Relaxed structures from a DFT study of Mg on Si's site next to N on O's site in SiO2 (P3221)

They can include metastable forms and reference structures, such as a clean host or a free molecule. Learned potentials proposed many of the starting structures, and made any amorphous part.

A periodic cell (MgNO95Si47, charge +2, net moment 1 μB), relaxed in HSE06:
144
Lattice="-12.4556 4.3147 0 -2.4911 -12.9442 0 7.4733 4.3147 10.9336" pbc="T T T"
Si -3.737 -6.339 0.005
Si -11.146 -2.084 0.013
Si -1.182 -2.062 0.002
Si -6.19 -2.043 0
Si -8.583 -6.436 0.068
Mg -12.543 -4.569 0.081
Si -8.603 2.227 0.063
O -11.884 -6.195 0.57
O -7.099 -6.177 0.637
O -2.261 -6.095 0.634
O -4.83 -10.343 0.701
O -4.762 -1.814 0.7
O -12.218 2.55 0.707
O -9.786 -1.839 0.779
O -7.213 2.52 0.772
O -2.317 -10.9 0.929
O -12.345 -2.699 0.981
O -7.267 -2.515 1.107
O -2.26 -2.528 1.103
O -4.756 1.74 1.138
O -9.738 1.8 1.094
O -4.669 -6.849 1.21
O -9.487 -6.915 1.306
Si -3.774 -10.823 1.793
Si -11.018 -6.649 1.805
Si -1.263 -6.554 1.801
Si -3.682 -2.25 1.812
Si -11.151 2.086 1.824
Si -6.128 -6.587 1.857
Si -8.658 -2.291 1.871
Si -6.147 2.029 1.889
O -11.557 -7.995 2.533
O -1.704 -7.948 2.468
O -11.618 0.697 2.491
O -1.641 0.708 2.451
O -6.619 -7.934 2.587
O -9.131 -3.659 2.56
O -4.153 -3.598 2.556
O -6.67 0.674 2.575
O -3.538 -9.748 2.948
O -10.989 -5.477 2.95
O -6.045 -5.391 2.939
O -0.997 -5.416 2.872
O -3.533 -1.066 2.898
O 1.459 -1.093 2.946
O -8.548 -1.118 2.962
O -5.988 3.183 2.993
Si -2.603 -8.636 3.638
Si -0.079 -4.307 3.617
Si -2.577 0.021 3.595
Si -10.039 4.321 3.646
Si -7.572 -8.629 3.688
Si -10.087 -4.362 3.662
Si -5.107 -4.295 3.651
Si -7.632 -0.003 3.677
O -3.547 -7.518 4.301
O -11.066 -3.248 4.307
O -1.04 -3.225 4.316
O -8.592 1.1 4.345
O -3.49 1.136 4.316
O 1.463 1.126 4.315
O -8.529 -7.536 4.378
O -6.037 -3.196 4.378
O -1.657 -9.306 4.747
O 0.841 -5.024 4.718
O -1.634 -0.684 4.697
O -9.164 -5.007 4.818
O -4.179 -5.002 4.774
O -6.719 -0.684 4.821
O -9.16 3.622 4.809
O -4.164 3.63 4.833
Si -3.669 -6.378 5.427
Si 1.312 -6.396 5.418
Si -1.159 -2.047 5.408
Si 1.318 2.261 5.449
Si -8.69 -6.387 5.49
Si -6.194 -2.044 5.49
Si -8.698 2.239 5.484
Si -3.68 2.238 5.481
O -2.25 -6.134 6.136
O -9.69 -1.86 6.073
O -7.252 -6.121 6.198
O 0.239 -1.794 6.151
O -4.763 -1.738 6.185
O -7.261 2.426 6.193
O -2.279 2.488 6.23
O 2.73 2.517 6.175
O -2.256 -2.498 6.518
O -4.722 -6.848 6.571
O 0.265 -6.796 6.579
O 2.712 -2.54 6.621
O -4.759 1.716 6.574
O 0.231 1.808 6.561
O -7.241 6.079 6.62
O -7.207 -2.526 6.654
Si -6.168 -6.652 7.234
Si -3.639 -2.161 7.23
Si -1.17 -6.564 7.258
Si -8.685 -2.281 7.252
Si 1.28 -2.255 7.297
Si -6.17 2.015 7.289
Si 3.78 2.04 7.302
Si -1.16 2.093 7.312
O -1.619 -7.925 7.991
O 3.293 -7.933 7.995
O 0.776 -3.613 8.001
O -4.161 -3.518 8.007
O 3.287 0.682 8.011
O -4.128 4.973 8.01
O -6.613 0.685 8.125
O -1.617 0.774 8.133
O 3.82 -5.371 8.319
O -5.946 -5.467 8.386
O -1.137 -5.378 8.355
O -3.473 -1.07 8.394
O 1.387 -1.089 8.405
O -6.028 3.199 8.378
O 3.913 3.201 8.413
O -1.037 3.279 8.395
Si -4.733 -4.635 8.9
Si 2.366 -8.646 9.108
Si -0.173 -4.314 9.094
Si -7.749 0.032 9.059
Si 2.316 0.018 9.113
Si -5.101 4.287 9.1
Si -0.072 4.35 9.107
Si -2.498 -0.049 9.17
O 1.435 -7.556 9.836
O -1.11 -3.228 9.824
O 3.827 -3.171 9.794
O 1.38 1.143 9.787
O -5.993 5.385 9.844
O -1.01 5.492 9.784
O -3.606 0.901 9.968
O 0.726 -5.054 10.204
O -4.153 3.536 10.188
O 5.825 3.602 10.197
O -4.078 -4.98 10.264
O -6.87 -0.758 10.284
O -1.626 -0.742 10.312
O 3.218 -0.667 10.27
O 0.805 3.66 10.263
N -7.238 -2.152 10.565
Si 1.236 -6.392 10.923

A periodic cell (MgNO95Si47, charge +1, net moment 2 μB), relaxed in HSE06:
144
Lattice="-12.4556 4.3147 0 -2.4911 -12.9442 0 7.4733 4.3147 10.9336" pbc="T T T"
Si -8.568 -6.485 0.03
Si -11.124 -2.037 0.04
Si -8.69 2.267 0.112
O -4.666 -10.676 0.582
O -7.084 -6.182 0.573
O -11.875 -6.105 0.593
O -2.261 -6.025 0.573
O -2.116 -11.767 0.659
O -4.777 -1.791 0.675
O -12.219 2.4 0.658
O -9.768 -1.783 0.816
O -7.255 2.531 0.78
O -12.33 -2.629 0.991
O -4.639 -6.853 1.12
O -7.259 -2.553 1.071
O -2.288 -2.556 1.093
O -9.738 1.683 1.186
O -4.725 1.826 1.172
O -9.48 -6.902 1.285
Si -3.564 -11.12 1.634
Si -1.274 -6.479 1.748
Si -10.998 -6.591 1.801
Si -6.092 -6.594 1.771
Si -3.707 -2.24 1.792
Si -11.17 2.051 1.84
Si -8.626 -2.278 1.865
Si -6.153 2.09 1.884
O -6.571 -7.954 2.49
O -11.578 -7.924 2.515
O -1.718 -7.822 2.49
O -1.451 0.538 2.507
O -3.14 -9.921 2.592
O -9.085 -3.646 2.56
O -4.194 -3.556 2.568
O -6.622 0.732 2.607
O 0.789 -3.53 2.682
O -1.046 -5.324 2.816
O -3.524 -1.028 2.843
O 1.408 -0.995 2.812
O -6.046 -5.403 2.858
O -8.478 -1.104 2.945
O -10.927 -5.463 2.981
O -6.003 3.262 2.975
Si -2.557 -8.71 3.533
Si -7.517 -8.585 3.636
Si -5.094 -4.361 3.632
Si -2.531 -0.033 3.614
Si -10.064 4.34 3.584
Si -10.035 -4.334 3.675
Si -0.18 -4.296 3.707
Si -7.557 -0.014 3.688
O -3.361 1.205 4.214
O -3.631 -7.779 4.327
O -8.387 -7.437 4.344
O -11.007 -3.207 4.296
O 1.424 1.074 4.34
O -8.519 1.036 4.428
O -6.014 -3.342 4.475
O -1.194 -3.308 4.471
O -4.104 -5.184 4.607
O -1.6 -9.346 4.651
O -9.172 3.576 4.677
O 0.72 -5.061 4.791
O -9.125 -4.959 4.85
O -6.621 -0.776 4.753
O -1.803 -0.797 4.833
O -4.09 3.658 4.751
Si -3.693 -6.528 5.389
Si -3.655 2.256 5.408
Si 1.326 2.253 5.43
Si 1.284 -6.414 5.452
Si -8.624 -6.343 5.499
Si -6.216 -2.129 5.519
Si -8.702 2.261 5.462
Si -1.34 -2.153 5.589
O -2.245 -6.295 6.061
O 2.75 2.489 6.133
O -9.763 -1.794 6.158
O -7.293 2.601 6.163
O -7.251 -6.031 6.288
O 0.077 -1.853 6.282
O -4.823 -1.843 6.273
O -2.308 2.491 6.255
O -4.817 1.706 6.379
O 2.64 -2.46 6.55
O -7.222 6.029 6.541
O 0.247 -6.942 6.567
O -4.752 -6.761 6.596
O -7.306 -2.534 6.629
O 0.225 1.897 6.561
O -2.413 -2.629 6.728
Si -1.18 -6.628 7.233
Si -6.181 2.039 7.181
Si 3.81 1.99 7.241
Si -8.726 -2.205 7.32
Si 1.25 -2.244 7.324
Si -1.167 2.141 7.329
Si -6.149 -6.493 7.356
Si -3.8 -2.194 7.444
O -6.709 0.705 7.892
O -1.646 -7.933 8.043
O 3.295 0.642 7.953
O 3.252 -7.868 8.07
O 0.861 -3.621 8.054
O -4.089 5.084 8.078
O -1.555 0.808 8.155
O -1.057 -5.4 8.274
O -5.886 3.165 8.303
O 3.846 -5.329 8.388
O 1.367 -1.06 8.414
O -3.532 -0.909 8.367
O 3.963 3.136 8.359
O -1.091 3.329 8.416
O -6.056 -5.328 8.512
O -4.487 -3.264 8.471
Si 2.351 -8.701 9.107
Si -0.096 -4.39 9.088
Si -7.678 0.123 9.077
Si 2.309 0.056 9.091
Si -5.062 4.291 9.081
Si -2.478 -0.007 9.163
Si -0.141 4.402 9.151
Si -5.273 -4.271 9.417
O 3.807 -2.982 9.599
O 1.389 1.238 9.698
O -6.075 5.302 9.813
O -1.062 5.565 9.802
O 1.322 -7.734 9.881
O -1.056 -3.36 9.872
O -3.524 0.96 10.005
O 0.854 -5.163 10.146
O -1.613 -0.824 10.223
O 5.834 3.543 10.182
O -4.122 3.584 10.205
O 3.176 -0.563 10.305
O -6.82 -0.422 10.275
O 0.724 3.703 10.318
N -6.656 -3.34 10.449
O -4.333 -4.951 10.501
Si 3.75 -1.971 10.846
Si 1.289 -6.503 10.911
Mg -5.102 -0.215 10.898
Si 6.265 2.167 10.907
Si 1.267 2.301 10.904

A periodic cell (MgNO95Si47, net moment 1 μB), relaxed in HSE06:
144
Lattice="-12.4556 4.3147 0 -2.4911 -12.9442 0 7.4733 4.3147 10.9336" pbc="T T T"
Si -6.208 -10.67 0.006
Si -8.578 -6.393 0.045
Si -11.226 -2.138 0.013
O -7.08 -6.106 0.591
O -11.74 -5.999 0.739
O -12.284 2.579 0.746
O -4.86 -10.444 0.825
O -2.332 -6.041 0.75
O -9.882 -1.873 0.84
O -4.876 -1.716 0.802
O -7.389 2.723 0.752
Mg -13.475 -5.421 0.853
O -4.708 -7.044 1.042
O -12.388 -2.735 0.995
O -7.352 -2.594 1.028
O -9.817 1.763 1.021
O -4.921 1.846 0.992
O -2.347 -2.405 1.065
O -9.406 -6.914 1.327
O -2.302 -10.951 1.381
Si -6.104 -6.649 1.755
Si -1.27 -6.633 1.802
Si -8.707 -2.323 1.849
Si -3.744 -2.22 1.831
Si -11.19 2.059 1.807
Si -6.285 2.151 1.788
Si -3.754 -10.871 1.939
Si -10.912 -6.643 1.894
O -1.807 -8.08 2.383
O -11.537 -8.013 2.52
O -6.673 -7.958 2.493
O -4.129 -3.651 2.465
O 0.758 -3.645 2.464
O -6.779 0.765 2.452
O -9.121 -3.686 2.597
O -1.758 0.662 2.568
O -1.019 -5.55 2.947
O -5.907 -5.503 2.875
O -8.51 -1.144 2.928
O 1.494 -1.153 2.955
O -3.626 -1.137 3.013
O -6.059 3.23 2.965
O -3.8 -9.716 3.12
O -10.844 -5.622 3.171
Si -7.599 -8.606 3.643
Si -5.042 -4.354 3.591
Si -0.139 -4.353 3.595
Si -7.587 -0.014 3.608
Si -10.006 4.279 3.63
Si -2.699 -8.69 3.664
Si -10.033 -4.372 3.739
Si -2.673 -0.024 3.681
O -11.084 -3.275 4.302
O -6.008 -3.256 4.267
O -1.126 -3.268 4.257
O -8.497 -7.472 4.358
O -3.466 -7.491 4.411
O -8.525 1.02 4.409
O 1.509 1.045 4.376
O -3.611 1.08 4.38
O -1.628 -9.372 4.658
O 0.803 -5.022 4.713
O -6.568 -0.714 4.651
O -4.12 -4.991 4.752
O -1.73 -0.735 4.783
O -9.086 3.569 4.757
O -4.176 3.634 4.763
O -9.073 -4.92 4.919
Si 1.276 -6.403 5.393
Si -6.137 -2.089 5.373
Si -1.213 -2.125 5.397
Si 1.339 2.237 5.443
Si -8.638 -6.357 5.517
Si -3.645 -6.326 5.516
Si -8.643 2.212 5.487
Si -3.681 2.268 5.46
O 0.242 -1.896 6.037
O -9.716 -1.846 6.002
O -4.737 -1.849 6.138
O -7.212 -6.151 6.224
O -2.223 -6.056 6.213
O -7.229 2.452 6.22
O -2.247 2.49 6.151
O 2.74 2.507 6.191
O -2.24 -2.615 6.54
O -7.242 -2.541 6.459
O 0.258 -6.82 6.569
O 2.733 -2.52 6.61
O -4.71 1.82 6.614
O 0.249 1.867 6.575
O -7.224 6.095 6.612
O -4.712 -6.727 6.664
Si -8.681 -2.3 7.136
Si -3.629 -2.227 7.248
Si 1.272 -2.244 7.223
Si -1.147 -6.55 7.306
Si 3.804 2.044 7.311
Si -6.126 2.059 7.319
Si -1.171 2.125 7.291
Si -6.145 -6.478 7.373
O 3.264 -7.922 7.913
O -1.615 -7.919 8.007
O 0.814 -3.571 8.003
O -6.538 0.667 8.043
O 3.358 0.673 8.034
O -4.099 -3.513 8.097
O -1.543 0.792 8.116
O 3.871 -5.376 8.18
O 1.322 -0.991 8.239
O -4.08 5.132 8.179
O -3.431 -0.999 8.26
O -1.121 3.373 8.32
O -1.008 -5.412 8.431
O -6.105 -5.2 8.377
O 3.918 3.215 8.416
O -5.989 3.259 8.388
Si -7.428 -0.297 8.966
Si 2.368 -8.598 9.076
Si -0.09 -4.29 9.125
Si -5.2 -4.085 9.107
Si 2.41 -0.132 9.06
Si -2.528 0.008 9.127
Si -0.126 4.377 9.093
Si -5.087 4.345 9.171
O -6.312 -2.778 9.293
N -6.354 -1.516 9.747
O 1.449 -7.503 9.812
O -1.058 -3.227 9.843
O -3.533 1.078 9.8
O -0.974 5.572 9.791
O 3.327 -1.198 9.881
O -6.063 5.411 9.876
O 1.627 0.933 9.981
O 0.743 3.498 10.136
O 5.849 3.662 10.148
O 0.892 -4.966 10.206
O 4.419 -3.704 10.166
O -4.428 -4.855 10.306
O -1.669 -0.739 10.268
O -4.229 3.572 10.302
Si 3.873 -2.331 10.884
Si 1.265 2.191 10.929
Si 6.252 2.316 10.927
Si -1.29 6.709 10.911

A periodic cell (MgNO95Si47, charge +2, net moment 1 μB), relaxed in DD-r2SCAN (41.7% exact exchange):
144
Lattice="-12.2604 4.2471 0 -2.4521 -12.7414 0 7.3562 4.2471 10.7833" pbc="T T T"
Si -3.659 -6.221 0.007
Si -10.946 -2.003 0.015
Si -6.07 -1.985 0.002
Si -1.15 -2.003 0.003
Si -8.447 -6.313 0.061
Mg -12.353 -4.458 0.111
Si -8.454 2.211 0.072
O -11.672 -6.076 0.54
O -4.693 -10.188 0.62
O -6.96 -6.091 0.6
O -2.183 -5.984 0.601
O -9.565 -1.787 0.725
O -4.63 -1.768 0.652
O -11.972 2.506 0.655
O -7.044 2.473 0.724
O -2.231 -10.788 0.915
O -12.097 -2.613 1.018
O -7.09 -2.48 1.135
O -2.171 -2.492 1.131
O -9.531 1.755 1.134
O -4.558 -6.735 1.219
O -4.619 1.717 1.166
O -9.32 -6.811 1.299
Si -3.683 -10.685 1.733
Si -10.848 -6.568 1.775
Si -6.025 -6.51 1.829
Si -1.23 -6.445 1.788
Si -8.499 -2.275 1.844
Si -3.607 -2.233 1.79
Si -10.964 2.022 1.801
Si -6.029 1.973 1.867
O -1.677 -7.855 2.386
O -11.47 0.638 2.418
O -1.642 0.663 2.377
O -11.406 -7.915 2.455
O -6.527 -7.859 2.517
O -9.021 -3.64 2.474
O -4.118 -3.581 2.476
O -6.578 0.621 2.509
O -3.481 -9.633 2.901
O -10.846 -5.433 2.94
O -1.036 -5.353 2.903
O -5.982 -5.346 2.93
O -3.494 -1.09 2.906
O 1.408 -1.125 2.947
O -8.428 -1.146 2.966
O -5.921 3.096 2.992
Si -2.562 0.033 3.546
Si -7.48 -8.492 3.637
Si -2.575 -8.503 3.566
Si -9.961 -4.291 3.604
Si -5.057 -4.229 3.596
Si -0.111 -4.227 3.581
Si -7.53 -0.006 3.633
Si -9.906 4.246 3.596
O -3.508 -7.37 4.191
O -10.923 -3.154 4.203
O -1.045 -3.112 4.229
O 1.419 1.137 4.223
O -3.469 1.165 4.218
O -8.42 -7.371 4.273
O -5.97 -3.11 4.283
O -8.476 1.116 4.258
O -1.643 -9.124 4.697
O -4.132 -4.891 4.732
O 0.804 -4.898 4.698
O -1.627 -0.608 4.678
O -9.048 -4.882 4.779
O -6.629 -0.634 4.8
O -9.028 3.601 4.774
O -4.129 3.618 4.81
Si -3.596 -6.263 5.338
Si 1.3 -6.275 5.341
Si -1.124 -1.968 5.342
Si -8.539 -6.256 5.408
Si -6.084 -1.995 5.42
Si -8.543 2.223 5.413
Si -3.611 2.23 5.407
Si 1.317 2.249 5.368
O -2.164 -6.042 6
O -9.497 -1.839 5.95
O 0.294 -1.748 6.029
O 2.743 2.483 6.044
O -7.089 -6.009 6.062
O -4.643 -1.718 6.069
O -7.096 2.387 6.076
O -2.19 2.464 6.094
O -4.603 -6.745 6.501
O 0.306 -6.698 6.523
O -2.164 -2.437 6.48
O -4.63 1.69 6.529
O 0.282 1.795 6.509
O -7.054 -2.493 6.598
O 2.72 -2.5 6.573
O -7.074 5.988 6.562
Si -6.057 -6.563 7.122
Si -8.542 -2.279 7.147
Si -3.567 -2.143 7.146
Si -1.142 -6.487 7.152
Si 1.274 -2.237 7.198
Si -6.057 1.955 7.197
Si -1.128 2.046 7.207
Si 3.737 1.984 7.195
O 3.216 -7.863 7.847
O -1.624 -7.844 7.841
O 0.737 -3.594 7.849
O 3.212 0.625 7.849
O -4.098 4.858 7.843
O -4.102 -3.503 7.872
O -6.528 0.62 7.982
O -1.616 0.72 7.968
O 3.726 -5.338 8.24
O -5.869 -5.42 8.3
O -1.149 -5.335 8.268
O -3.454 -1.08 8.325
O 1.338 -1.111 8.332
O -5.956 3.1 8.314
O 3.825 3.099 8.339
O -1.054 3.19 8.324
Si -4.686 -4.565 8.805
Si -7.648 0.005 8.937
Si 2.294 -8.515 8.985
Si -0.203 -4.245 8.964
Si -2.483 -0.039 9.047
Si 2.261 0.017 8.983
Si -5.048 4.229 8.969
Si -0.101 4.283 8.984
O 1.367 -7.398 9.649
O -1.127 -3.136 9.647
O 1.351 1.164 9.622
O -1.018 5.448 9.619
O 3.771 -3.109 9.652
O -5.929 5.353 9.66
O -3.568 0.939 9.81
O 0.683 -4.93 10.102
O 3.164 -0.626 10.146
O -4.097 3.548 10.08
O 5.701 3.596 10.107
O -4.048 -4.871 10.173
O -6.775 -0.766 10.164
O -1.61 -0.682 10.202
O 0.771 3.643 10.158
N -7.038 -2.148 10.407
Si 1.229 -6.268 10.765

A periodic cell (MgNO95Si47, charge +1, net moment 2 μB), relaxed in DD-r2SCAN (41.7% exact exchange):
144
Lattice="-12.2604 4.2471 0 -2.4521 -12.7414 0 7.3562 4.2471 10.7833" pbc="T T T"
Si -8.421 -6.347 0.025
Si -10.922 -1.952 0.035
Si -8.529 2.242 0.099
O -4.559 -10.493 0.535
O -6.934 -6.096 0.545
O -11.657 -6.016 0.538
O -2.18 -5.916 0.532
O -4.636 -1.751 0.623
O -11.973 2.403 0.615
O -2.068 -11.562 0.683
O -7.088 2.493 0.725
O -9.548 -1.726 0.763
O -12.084 -2.559 1.004
O -4.523 -6.73 1.146
O -7.08 -2.498 1.105
O -2.189 -2.503 1.131
O -9.537 1.657 1.192
O -4.604 1.78 1.184
O -9.303 -6.79 1.277
Si -3.492 -10.961 1.597
Si -1.238 -6.386 1.722
Si -10.825 -6.515 1.757
Si -5.985 -6.515 1.76
Si -8.471 -2.258 1.842
Si -3.628 -2.223 1.773
Si -10.976 1.996 1.809
Si -6.039 2.028 1.851
O -11.414 -7.853 2.425
O -6.479 -7.874 2.438
O -1.689 -7.745 2.398
O -1.473 0.503 2.437
O -8.979 -3.63 2.467
O -4.151 -3.55 2.477
O -6.544 0.671 2.522
O -3.114 -9.797 2.6
O 0.74 -3.54 2.561
O -1.082 -5.285 2.841
O 1.383 -1.048 2.846
O -10.799 -5.414 2.949
O -5.984 -5.357 2.866
O -3.502 -1.059 2.864
O -8.368 -1.14 2.967
O -5.928 3.165 2.966
Si -2.527 -8.567 3.476
Si -9.915 4.273 3.539
Si -7.429 -8.455 3.591
Si -9.918 -4.268 3.604
Si -5.046 -4.281 3.581
Si -0.204 -4.223 3.649
Si -7.47 -0.004 3.639
Si -2.524 -0.019 3.569
O -3.355 1.22 4.132
O -3.582 -7.602 4.227
O -8.297 -7.289 4.244
O -10.867 -3.117 4.187
O 1.395 1.114 4.225
O -8.419 1.089 4.305
O -5.95 -3.214 4.356
O -1.186 -3.19 4.364
O -1.581 -9.144 4.62
O -4.073 -5.043 4.6
O -6.546 -0.686 4.75
O -9.026 3.598 4.676
O -4.067 3.638 4.741
O 0.699 -4.929 4.753
O -9.021 -4.849 4.795
O -1.781 -0.716 4.804
Si -3.619 -6.394 5.314
Si -3.58 2.245 5.346
Si 1.341 2.252 5.345
Si 1.28 -6.286 5.362
Si -8.476 -6.216 5.412
Si -6.101 -2.049 5.445
Si -8.536 2.263 5.389
Si -1.293 -2.073 5.507
O -2.163 -6.175 5.943
O -9.554 -1.769 6.018
O -7.104 2.547 6.035
O 2.778 2.457 6.001
O -7.077 -5.915 6.132
O -4.689 -1.797 6.143
O 0.143 -1.809 6.144
O -2.19 2.472 6.1
O -4.661 1.684 6.384
O 0.293 -6.82 6.503
O -4.626 -6.666 6.542
O 2.667 -2.415 6.505
O 0.299 1.872 6.505
O -7.044 5.949 6.505
O -7.133 -2.484 6.583
O -2.315 -2.562 6.667
Si -1.146 -6.541 7.129
Si 3.773 1.942 7.144
Si -6.064 1.98 7.105
Si -6.044 -6.412 7.237
Si -8.576 -2.194 7.21
Si 1.257 -2.226 7.22
Si -1.114 2.086 7.21
Si -3.719 -2.166 7.339
O 3.221 0.597 7.805
O -6.635 0.651 7.762
O -1.645 -7.857 7.876
O 3.188 -7.798 7.901
O 0.827 -3.606 7.892
O -4.077 4.963 7.894
O -1.543 0.739 7.962
O -1.062 -5.36 8.209
O 3.746 -5.289 8.307
O -4.436 -3.256 8.296
O 1.326 -1.081 8.336
O -3.501 -0.929 8.316
O 3.873 3.047 8.293
O -5.842 3.072 8.262
O -1.088 3.219 8.341
O -5.993 -5.292 8.424
Si 2.285 -8.553 8.978
Si -0.122 -4.307 8.963
Si -2.443 0.01 9.034
Si -7.588 0.104 8.96
Si 2.256 0.053 8.965
Si -5.018 4.236 8.956
Si -0.151 4.323 9.017
Si -5.199 -4.221 9.276
O 3.725 -2.928 9.466
O 1.353 1.242 9.548
O -5.998 5.287 9.646
O -1.058 5.494 9.634
O 1.277 -7.535 9.681
O -1.069 -3.235 9.678
O -3.469 1.014 9.822
O 0.807 -5.01 10.067
O -1.578 -0.735 10.131
O -4.067 3.602 10.096
O 5.712 3.553 10.092
O 3.127 -0.527 10.18
O -6.722 -0.407 10.151
O 0.718 3.678 10.195
N -6.555 -3.281 10.324
O -4.264 -4.855 10.367
Si 3.707 -1.921 10.704
Mg -5.004 -0.191 10.732
Si 1.28 -6.362 10.759
Si 6.186 2.18 10.766
Si 1.277 2.288 10.757

A periodic cell (MgNO95Si47, net moment 1 μB), relaxed in DD-r2SCAN (41.7% exact exchange):
144
Lattice="-12.2604 4.2471 0 -2.4521 -12.7414 0 7.3562 4.2471 10.7833" pbc="T T T"
Si -6.074 -10.486 0.003
Si -8.424 -6.277 0.041
Si -11.013 -2.073 0.013
Si -6.064 -2.068 0.002
Si -1.175 -1.957 0.004
O -6.922 -6.028 0.556
O -4.68 -10.293 0.729
O -11.517 -5.916 0.69
O -2.225 -5.937 0.719
O -4.701 -1.682 0.739
O -12.013 2.522 0.68
O -7.186 2.661 0.696
O -9.635 -1.828 0.762
Mg -13.234 -5.33 0.869
O -12.112 -2.67 1.045
O -4.574 -6.922 1.084
O -7.144 -2.543 1.083
O -2.222 -2.385 1.131
O -9.581 1.734 1.072
O -4.747 1.815 1.055
O -9.218 -6.812 1.325
O -2.19 -10.829 1.433
Si -5.992 -6.568 1.742
Si -1.213 -6.532 1.795
Si -8.534 -2.301 1.823
Si -3.648 -2.212 1.817
Si -10.983 2.004 1.787
Si -6.144 2.088 1.775
Si -3.66 -10.737 1.9
Si -10.726 -6.566 1.854
O -1.769 -7.978 2.324
O -6.575 -7.881 2.433
O -4.092 -3.637 2.392
O 0.738 -3.621 2.411
O -6.667 0.708 2.394
O -11.359 -7.926 2.455
O -9.002 -3.661 2.514
O -1.769 0.62 2.497
O -5.854 -5.45 2.88
O -8.394 -1.16 2.933
O 1.449 -1.161 2.947
O -1.022 -5.487 2.967
O -3.585 -1.17 3.024
O -5.986 3.144 2.968
O -3.749 -9.587 3.065
O -10.709 -5.555 3.126
Si -4.995 -4.283 3.543
Si -7.498 -8.471 3.6
Si -2.675 -8.547 3.601
Si -0.153 -4.274 3.563
Si -7.486 -0.01 3.566
Si -2.66 -0.022 3.64
Si -9.868 4.218 3.58
Si -9.91 -4.3 3.668
O -10.942 -3.186 4.197
O -5.939 -3.16 4.175
O -1.131 -3.172 4.176
O -8.381 -7.317 4.268
O -3.439 -7.332 4.295
O -8.418 1.053 4.307
O -3.589 1.097 4.295
O 1.468 1.07 4.285
O -1.632 -9.184 4.631
O -6.491 -0.659 4.645
O -4.08 -4.87 4.72
O 0.78 -4.899 4.698
O -8.962 3.561 4.734
O -4.126 3.618 4.742
O -1.715 -0.674 4.76
O -8.966 -4.81 4.862
Si 1.266 -6.289 5.318
Si -1.178 -2.06 5.331
Si -6.026 -2.035 5.31
Si -8.489 -6.228 5.437
Si -3.58 -6.208 5.432
Si -8.491 2.204 5.414
Si 1.334 2.229 5.372
Si -3.607 2.255 5.392
O 0.293 -1.864 5.913
O -9.52 -1.845 5.883
O -4.613 -1.82 6.026
O -2.153 2.452 6.018
O -7.054 -6.023 6.095
O -2.147 -5.962 6.088
O -7.058 2.412 6.091
O 2.749 2.486 6.07
O -7.081 -2.513 6.42
O 0.295 -6.725 6.51
O -2.15 -2.562 6.498
O 0.3 1.834 6.531
O -4.603 -6.637 6.593
O 2.743 -2.48 6.563
O -4.577 1.798 6.579
O -7.061 6.006 6.558
Si -8.536 -2.312 7.041
Si 1.264 -2.243 7.12
Si -1.123 -6.479 7.203
Si -3.561 -2.229 7.162
Si -6.015 1.994 7.221
Si 3.758 1.988 7.209
Si -1.139 2.055 7.189
Si -6.042 -6.405 7.264
O 3.197 -7.869 7.775
O -1.628 -7.846 7.847
O 0.777 -3.577 7.841
O -4.069 -3.529 7.938
O -6.459 0.594 7.878
O 3.276 0.61 7.862
O -1.556 0.712 7.944
O -4.062 4.991 7.997
O 3.771 -5.354 8.109
O -3.419 -1.052 8.224
O 1.267 -1.033 8.168
O -6.027 -5.189 8.32
O -5.936 3.144 8.331
O -1.131 3.252 8.258
O -1.016 -5.383 8.358
O 3.832 3.108 8.351
Si -7.332 -0.321 8.841
Si 2.354 -0.146 8.929
Si 2.304 -8.48 8.961
Si -0.113 -4.234 8.996
Si -5.133 -4.049 8.999
Si -2.513 -0.006 9.011
Si -5.04 4.266 9.042
Si -0.146 4.291 8.969
O -6.216 -2.773 9.21
O 1.395 -7.353 9.632
N -6.266 -1.512 9.634
O -3.494 1.093 9.64
O -0.982 5.493 9.633
O -1.059 -3.141 9.667
O -5.995 5.358 9.704
O 3.277 -1.166 9.77
O 1.595 0.944 9.812
O 4.363 -3.642 10.024
O 0.735 3.477 10.032
O 0.859 -4.852 10.105
O 5.723 3.636 10.069
O -4.34 -4.767 10.196
O -1.633 -0.682 10.165
O -4.17 3.557 10.189
Si 3.847 -2.282 10.749
Si -1.231 6.609 10.77
